Computed values

1. Al1 N1, substitutional zirconium on the aluminum site complexed with substitutional zinc on the aluminum site, charge -1, spin 1/2, about Cs symmetry, nucleus: Al with 4 N at 1.84 to 1.90 Å, 3.26 Å from the atom with the most spin, mean of 2 alike: hybrid DFT (HSE06) (remark: the isotropic part lacks core polarization) principal ²⁷Al hyperfine coupling of smallest magnitude 12.5 MHz, principal ²⁷Al hyperfine coupling of second-largest magnitude 13.2 MHz, largest-magnitude principal value of the ²⁷Al hyperfine tensor 16.4 MHz
2. α-Al2O3, substitutional nitrogen on the oxygen site complexed with substitutional fluorine on the oxygen site, charge +1, spin 1/2, about C1 symmetry, nucleus: Al with 4 O at 1.78 to 1.94 Å and 1 N at 1.88 Å, 1.88 Å from the atom with the most spin: hybrid DFT (HSE06) (remark: the isotropic part lacks core polarization) principal ²⁷Al hyperfine coupling of smallest magnitude -25.7 MHz, principal ²⁷Al hyperfine coupling of second-largest magnitude -29.8 MHz, largest-magnitude principal value of the ²⁷Al hyperfine tensor -30.0 MHz